First-principles data

[r²SCAN ΔSCF on r²SCAN+rVV10 geometries] amorphous Si₃N₄ with surface densities of 4.3 F per nm² and 4.3 NH per nm², surface Si atom (bonded to 4 N, and to N of the adsorbate; 1.5 Å below the adsorbate-free surface's top heavy atom) beside intact adsorbed pyridine, coverage 0.86 per nm² (remark: its lab check passed, but had no case like this; one small patch, and a learned potential made the glass; the surface is metastable, as it has a lower form): core-level Si 2p3/2 binding energy (from the vacuum level of the adsorbate-free surface, calibrated to one measured line) = 107.13 eV, core-level Si 2p3/2 binding-energy shift (relative to the substrate's own line) = 0.11 eV, initial-state part of the Si 2p3/2 shift (relative to the substrate's own line) = 0.14 eV, final-state (screening) part of the Si 2p3/2 shift (relative to the substrate's own line) = -0.03 eV
[PBEsol ΔSCF on r²SCAN+rVV10 geometries] bare monoclinic HfO2(-111), Si atom (in I3Si; bonded to 3 I, and to O of the surface) of reacted SiI4 (split into I3Si (on Hf and O) and I (on Hf)), coverage 0.76 per nm² (remark: its lab check passed, but had no case like this; other products may be lower): core-level Si 2p3/2 binding energy (from the vacuum level of the adsorbate-free surface, calibrated to one measured line) = 107.97 eV
[HSE06 ΔSCF on r²SCAN+rVV10 geometries] Si(100)-(2×1):H with H–Si–Si–H dimers, surface Si atom (bonded to 3 Si, and to Sb of the adsorbate; level with the adsorbate-free surface's top heavy atom) beside the adsorbed product of the step Si-H* + Sb(NMe2)3 → Si-Sb(NMe2)2* + HNMe2, coverage 0.85 per nm² (remark: its lab check passed, but had no case like this; the product may have lower forms; less sure, as electrons probably drifted into a level that the hole pulls down): core-level Si 2p3/2 binding energy (from the vacuum level of the adsorbate-free surface, calibrated to one measured line) = 103.99 eV, core-level Si 2p3/2 binding-energy shift (relative to the substrate's own line) = 0.08 eV
[PBEsol ΔSCF on r²SCAN+rVV10 geometries] beta-Ga₂O₃ (010) (clean surface), Si atom (bonded to 2 N and 2 C) of intact adsorbed SiMe2(NMe2)2, coverage 0.73 per nm² (remark: its lab check passed, but had no case like this; the surface is metastable, as it has a lower form; at best metastable, as a reacted form is lower): core-level Si 2p3/2 binding energy (from the vacuum level of the adsorbate-free surface, calibrated to one measured line) = 107.97 eV